First-principles data

Compound, Symmetry, Method, Result
Ir5GaAl4, #123, r²SCAN, bulk modulus B 250 GPa
MoZr2N, Immm, r²SCAN, density of electronic states g(E) within roughly 0.2 eV on either side of the Fermi level 0.680 states/eV per atom; Fermi-surface average of vF 3.019 10⁵ m/s